Simulation summary

At the r2SCAN on HSE06 geometries level, the Ta_{Zr}-Oᵢ associate in baddeleyite (ZrO₂) (charge 0, spin 1/2, about C1 symmetry, nucleus: Zr with 7 O at 2.06 to 2.30 Å, 3.12 Å from the atom with the most spin) (remark: this charge is never the stable one) shows a net spin on the atom (in its Voronoi cell) of -0.008 electrons.
According to r2SCAN+rVV10, an adsorbed rhenium cluster of 2 atoms on clean TiC(100) (most stable flat-lying geometry) has a shortest Re-Re distance within the cluster of 2.45 Å, a shortest distance to a surface C atom of 1.96 Å, a net Bader charge on the cluster of 0.85 e, a net Hirshfeld spin moment on the cluster of 0.8 μB and an adhesion energy against the free cluster frozen in this shape (positive if bound) of 7.77 eV.
At the RPBE on r2SCAN geometries level, Ag at an Zr site in a-ZrB₂ (averaged over sites) (remark: not checked against measurements; a learned potential made the glass) shows a substitution energy (against bulk Ag and bulk Zr) of 3.00 eV.
According to DFT (r2SCAN), D1a WNi₄ (remark: not checked against measurements) has a Fermi surface area summed over both spins of 25.2 Å⁻², a mean Fermi velocity of 2.70 ×10⁵ m/s and a density of states at the Fermi level of 0.890 states/(eV atom).
According to hybrid DFT (HSE06), the Al_{Zr}-N_{O} associate in ordered Hf₀.₅Zr₀.₅O₂ (space group Pc, no. 7) (polar orthorhombic phase, Hf and Zr in alternate (001) planes, charge +3, spin 1/2, on the O site with 1 Hf and 2 Zr at a mean 2.11 Å, about C1 symmetry, nucleus: Zr with 7 O at 2.09 to 2.30 Å, 3.01 Å from the atom with the most spin) has a quadrupole coupling eQVzz/h of ⁹¹Zr of 22.0 MHz, a field-gradient asymmetry η of 0.57, a net spin on the atom (in its Voronoi cell) of 0.002 electrons, a net s spin on the atom (in its PAW sphere) of 0.001 electrons and a net d spin on the atom (in its PAW sphere) of 0.001 electrons.
According to ωB97M(2) with measured sublimation enthalpies and rev-vdW-DF2's formation energy of the solid, the reaction Ni(acac)2(g) + 5 Al(CH3)3(g) + 2 H2(g) → NiAl3(s) + 2 AlH2(acac)(g) + 15 CH3(g) (acac: acetylacetonate) (remark: the same calculation in ωB97M-V missed its lab check) has a reaction enthalpy at 298 K of 22.27 eV.
According to r2SCAN with a full core hole, an O atom (neighbours Zn at 1.94 Å (which has 3 O), Zn at 1.97 Å (4 O), Zn at 1.99 Å (3 O), Zn at 2.03 Å (4 O); 2.61 Å from the defect) at an O vacancy (charge 0; the missing O was bonded to 2 In and 2 Zn; nearest metals In at 1.7 Å, Zn at 1.7 Å, In at 2.4 Å, Zn at 2.7 Å and Zn at 3.1 Å) in amorphous In-Ga-Zn oxide (In:Ga:Zn = 5:1:6) (1 eV broadening, energy scale calibrated to ZnO's measured peak) (remark: such values missed their lab check; a learned potential made the glass) has an onset of the O K-edge absorption (where the cross-section reaches 0.25 Mb) of 532.01 eV, a centroid of the O K-edge absorption (over 528 to 548 eV) of 538.40 eV, a peak energy of the O K-edge absorption (1st of 3 peaks) of 535.1 eV, a peak energy of the O K-edge absorption (2nd of 3 peaks) of 538.5 eV and a peak energy of the O K-edge absorption (3rd of 3 peaks) of 543.8 eV.
According to r2SCAN ΔSCF on r2SCAN+rVV10 geometries, a Hf atom (bonded to 4 N, and to O of the surface) of intact adsorbed Hf(NEtMe)4 on a-InGaZnO₄ (6.9 OH/nm²) (adsorbed at an areal density of 0.43/nm²) (remark: its lab check passed, but had no case like this; one small patch, and a learned potential made the glass; the surface is metastable, as it has a lower form; its calibration, in a metal, may not carry over; at best metastable, as a reacted form is lower; less sure for a transition metal in a compound) has a core-level Hf 4f7/2 binding energy (from the vacuum level of the adsorbate-free surface, calibrated to one measured line) of 20.21 eV.
At the rev-vdW-DF2 level, the reaction Ni(tmeda)Cl2* → Ni(CH3N(CH2)CH2CH2N(CH3)CH3)Cl2* + H* on Al-terminated NiAl(100) (tmeda: tetramethylethylenediamine) (remark: this method missed its lab check; the program warned about an electronic state; the barrier may be far too high, as the path may not begin at the reactant's lowest pose; it probably has a faster way to split) shows an activation barrier from the adsorbed reactant of 1.60 eV and an energy of the transition state relative to the gas-phase reactant of -3.61 eV.
At the DFT (r2SCAN) level, the Sn_{Ga}-Fᵢ associate in wurtzite GaN (space group P6₃mc, no. 186) (charge +1, C1 symmetry, local vibrational mode: the 2nd highest of 3, in a phonon gap) (remark: its lab check passed, but had no case like this) shows an isotope shift of the harmonic wavenumber (¹⁵N in place of ¹⁴N at an N 2.17 Å from the defect's F) of -3.0 cm-1.
According to DFT (r2SCAN), an O atom (bonded to 2 In and 1 Ga; 3.16 Å from the defect) at interstitial H (charge -1; as a hydroxyl; nearest metals Ga at 2.4 Å, In at 2.7 Å, In at 2.8 Å, Ga at 2.8 Å and In at 3.0 Å) in a-In-Ga-O (cation ratio In:Ga = 2:1) (remark: not checked against measurements; a learned potential made the glass; it may ionize in a larger cell; metals trap two of the electrons, and in HSE06 such forms are almost never as stable as charge +1; without the cell's charged background, about 0.2 eV higher per unit of positive charge; with the core hole its sign may differ) has an initial-state O 1s binding-energy shift (relative to its element's mean in the defect-free film) of -0.44 eV and an initial-state O 1s binding-energy shift (relative to the same atom without the defect) of -0.03 eV.
According to HSE06 on r2SCAN+rVV10 geometries, wurtzite Zn0.67Mg0.33O with Li on 8.33% of the cation sites and compensating vacancies on 4.17% of the O sites (stress-free, one quasi-random Zn28Mg16Li4O46 cell, uniform polarization reversal through the layered hexagonal structure) has a calculated band gap (at the transition state) of 3.1 eV.
At the DFT (r2SCAN) level, ZrAl₃ (space group I4/mmm, no. 139) (D0₂₃ structure, (010)[100] shear, all other stresses relaxed) shows a volume change (at 1.4% shear strain) of 0.0 %, a volume change (at 3.5% shear strain) of 0.1 %, a volume change (at 7% shear strain) of 0.5 %, a volume change (at 10.5% shear strain) of 1.2 %, a volume change (at 14% shear strain) of 2.1 % and a volume change (at 17.5% shear strain) of 3.1 %.
At the DFT (r2SCAN) level, a Zn atom (bonded to 4 O at 1.90 to 2.14 Å) in a-In-Zn-O (cation ratio In:Zn = 1:2) (no defects, quench #5) (remark: such values missed their lab check; a learned potential made the glass) shows a quadrupole coupling C_Q of ⁶⁷Zn of 25.7 MHz and a field-gradient asymmetry η of 0.77.
According to DFT (r2SCAN), Tl-doped InP (F-43m, 3.1×10²⁰ cm⁻³, 1.56% of In sites substituted) (neutral dopants in a periodic supercell, lattice constants fixed at the undoped r2SCAN+rVV10 values, without SOC) (remark: not checked against measurements) has a band velocity relative to the undoped band's (corrected for the array's band folding, conduction band, at the level that one electron per dopant would reach) of 0.97, a spectral weight kept by the unfolded band (conduction band, at the level that one electron per dopant would reach) of 98 %, a share of the band on Tl (conduction band, at the level that one electron per dopant would reach) of 6.4 % and a share of the band on the replaced atom before doping (conduction band, at the level that one electron per dopant would reach) of 0.9 %.
At the DFT (r2SCAN) level, Ca dopant at the coincident-lattice interphase boundary between Cu(111) and body-centred cubic Ta(110) (0.78 nm² of interface per solute atom, supercell with 14:10 surface cells, rotation angle 10.2°, in-plane strains in Ta of 3.1% and -2.7%) (remark: not checked against measurements; an idealized interface, with no sites tried inside the Ta; the conductor would break within itself first) shows a free-surface segregation energy from a substitutional site in bulk Cu (negative if bound) (solute on the Cu fracture surface) of -2.44 eV.